Simulation summary

- low-density amorphous InGaZnO4 (5.53 g/cm³), O atom (bonded to 3 In; 3.18 Å from the defect) at an O vacancy (charge 0; the missing O was bonded to 1 In, 1 Ga and 1 Zn; nearest metals Zn at 1.4 Å, Ga at 1.7 Å, In at 1.9 Å, Zn at 2.8 Å and Zn at 3.4 Å): r2SCAN (remark: such values missed their lab check; a learned potential made the glass) quadrupole coupling C_Q of ¹⁷O 4.05 MHz, field-gradient asymmetry η 0.59
- amorphous 1:1:2 indium-gallium-zinc oxide, O atom (bonded to 2 In and 2 Zn; 3.88 Å from the defect) at interstitial H (charge +1; as a hydroxyl; nearest metals Zn at 2.3 Å, Ga at 2.4 Å, Ga at 2.7 Å, Zn at 2.9 Å and Zn at 3.1 Å): LAK on r2SCAN geometries (remark: such values missed their lab check; a learned potential made the glass; includes a lasting rearrangement of the glass) quadrupole coupling C_Q of ¹⁷O -1.63 MHz
- a-GaZnO (Ga:Zn = 2:1), O atom (bonded to 3 Ga; 2.85 Å from the defect) at an O vacancy holding two H (charge 0; as two H on metals; the missing O was bonded to 3 Ga; nearest metals Ga at 1.9 Å, Ga at 2.0 Å, Ga at 2.4 Å, Ga at 3.3 Å and Ga at 3.4 Å): r2SCAN (remark: such values missed their lab check; a learned potential made the glass) quadrupole coupling C_Q of ¹⁷O 5.98 MHz, field-gradient asymmetry η 0.60
- amorphous 2:1:1 indium-gallium-zinc oxide, O atom (bonded to 1 Ga and 2 Zn; to 1 In, 2 Ga and 1 Zn without the defect; 3.10 Å from the defect) at interstitial H (charge +1; as a hydroxyl; nearest metals Zn at 2.4 Å, In at 2.6 Å, Zn at 2.6 Å, Ga at 2.7 Å and In at 2.8 Å): HSE06 on r2SCAN geometries (remark: such values missed their lab check; a learned potential made the glass; includes a lasting rearrangement of the glass) quadrupole coupling C_Q of ¹⁷O 4.52 MHz
- amorphous 5:1:3 indium-gallium-zinc oxide, O atom (bonded to 3 In at 2.04 to 2.14 Å), quenched structure 4, no defects: r2SCAN with semicore states (remark: such values missed their lab check; a learned potential made the glass; the sign means little, as η is near 1) quadrupole coupling C_Q of ¹⁷O 4.23 MHz